Calculated properties

[r²SCAN+rVV10] Y6AsTe3S2 (C2/m, No. 12): bulk modulus K = 78 GPa
[r²SCAN] ZnGaAl intermetallic (C2/m, No. 12): number of 3p electrons per aluminum atom in filled states = 2.3, DOS-weighted average of E − E_F over occupied Al 3p states = -4.84 eV
[r²SCAN+rVV10] CsBSe2 (C2/c, No. 15): avg. Bader charge (Cs) = 0.81 e, avg. Bader charge (B) = 0.83 e, avg. Bader charge (Se) = -0.82 e
[r²SCAN] KFeS2 (C2/c): elastic constant C44 = 5.6 GPa, elastic constant C55 = 16.7 GPa, elastic constant C66 = 10.5 GPa, elastic constant C15 = -2.4 GPa, elastic constant C25 = -2.0 GPa, elastic constant C35 = -9.2 GPa
[r²SCAN] Sc3Zn2Al3 intermetallic (Cmcm, No. 63): worst-axis resistivity scaling figure of merit ρ_0 × λ = 25.3 ×10⁻¹⁶ Ω m², current spin polarisation P = 14 %
[r²SCAN+rVV10 shifted to the HSE06 gap] CsLiAgCl3 (cesium lithium silver chloride) (Cmcm, No. 63): photon energy at which the direct absorption coefficient reaches 1 μm⁻¹ = 5.07 eV, computed blueshift of the absorption onset from the bandgap = 0.79 eV, photon energy at which the direct absorption coefficient reaches 10 μm⁻¹ = 6.20 eV, direct contribution to the absorption coefficient at 589 nm = 0.00 per μm, η_max of an ideal 0.5 μm thick solar cell (direct transitions only) = 0.0 %
[r²SCAN+U] RbUWO6 (rubidium uranium tungsten oxide) (Imma, No. 74): average volume per atom = 17.3 Å^3/atom
[r²SCAN] Sr2ZnAl2 intermetallic (C2/m, No. 12): ratio of absorption cross-section to particle volume for a small sphere suspended in water at wavelengths of 400 to 700 nm = 19 μm²/μm³, ratio of absorption cross-section to particle volume for a small sphere suspended in water at wavelengths of 700 to 1350 nm = 6.4 μm²/μm³
[r²SCAN] LaFePdSb2 (lanthanum iron palladium antimonide) (P21/m, No. 11): orbital-resolved DOS at E_F for La 5d (eV⁻¹ per La atom) = 0.35, orbital-resolved DOS at E_F for La 4f (eV⁻¹ per La atom) = 0.11, orbital-resolved DOS at E_F for Fe 3d (eV⁻¹ per Fe atom) = 0.59, orbital-resolved DOS at E_F for Pd 4d (eV⁻¹ per Pd atom) = 0.20, orbital-resolved DOS at E_F for Sb 5s (eV⁻¹ per Sb atom) = 0.022, orbital-resolved DOS at E_F for Sb 5p (eV⁻¹ per Sb atom) = 0.26
[HSE06] C4H6O6 (P21): computed lowest direct bandgap = 6.12 eV, computed band gap including spin-orbit coupling = 6.11 eV
[r²SCAN] MoCo2Pt (I-4m2): ratio of absorption cross-section to particle volume for a small sphere suspended in water at wavelengths of 400 to 700 nm = 6.8 μm²/μm³, ratio of absorption cross-section to particle volume for a small sphere suspended in water at wavelengths of 700 to 1350 nm = 3.1 μm²/μm³
[r²SCAN] Np2N3 (neptunium nitride) (Ia-3, No. 206): colour parameter L* = 59, a* coordinate in CIELAB color space = 4, b* value = -3, chroma C* = 4
[r²SCAN] Pd2RhO6 (palladium rhodium oxide) (P42/mnm, No. 136): worst-axis resistivity scaling figure of merit ρ_0 × λ = 22.3 ×10⁻¹⁶ Ω m², current spin polarisation P = 37 %
[r²SCAN] Zr4TiZn (P4/mmm): first-neighbor distance r(Zr–Zn) = 2.91 angstrom, first-neighbor distance r(Zr–Ti) = 2.99 angstrom
[r²SCAN] Sm2Co17H3 (samarium cobalt hydride) (R-3m, No. 166): first-neighbor distance r(Co–H) = 1.83 angstrom, nearest-neighbour spacing d(Co–Co) = 2.30 angstrom, first-neighbor distance r(Sm–H) = 2.42 angstrom
[r²SCAN+rVV10] RbPbScCl6 (rubidium lead scandium chloride) (P-31c, No. 163): hole effective mass m_h* in the (001) plane = 11 m_e, effective hole mass along the crystallographic c axis = 28 m_e
[r²SCAN] NiSnS (nickel tin sulfide) (P213, No. 198): reflectance at 450 nm = 48 %, reflectance at 550 nm = 47 %, reflectance at 633 nm = 49 %, reflectance at 650 nm = 50 %
[r²SCAN+U] alpha-CrPO4-type SrCo2FeP3O12: magnitude of e²qQ/h at the Co site = 94.6 MHz, highest zero-field quadrupole resonance frequency of the Co nuclei = 18.8 MHz, EFG V_zz (Fe) = 8.22 ×10²¹ V/m², EFG asymmetry (Fe) = 0.51
[r²SCAN] CrAu14Sb (chromium gold antimonide) (Amm2, No. 38): computed E_g = 0.00 eV
[r²SCAN+U] K4CaPu3O8 (potassium calcium plutonium oxide) (R-3m, No. 166): average volume per atom = 16.9 Å^3/atom
[r²SCAN] VFePt2 intermetallic (Pmmn, No. 59): elastic constant C44 = 94.6 GPa, elastic constant C55 = 71.3 GPa, elastic constant C66 = 87.8 GPa
[r²SCAN] CuAg3 intermetallic (C2/m, No. 12): real part of the dielectric function at 633 nm = -15, imaginary relative permittivity (2nk) at 633 nm = 2.1
[r²SCAN] Sr6Ag2Al intermetallic (Fmmm, No. 69): imaginary dielectric function ε_2 (interband only) at 0.5 eV = 89, imaginary dielectric function ε_2 (interband only) at 0.75 eV = 34, imaginary dielectric function ε_2 (interband only) at 1 eV = 20, imaginary dielectric function ε_2 (interband only) at 1.25 eV = 17, imaginary dielectric function ε_2 (interband only) at 1.5 eV = 15, imaginary dielectric function ε_2 (interband only) at 2 eV = 6.9
[r²SCAN+rVV10] FrCuCrTe3 (francium copper chromium telluride) (P21/m, No. 11): ΔE_f = -0.58 eV per atom